When CrGeSbO6 (space group P42nm) is calculated with r2SCAN+U+rVV10, the heat of formation is -1.99 eV atom⁻¹.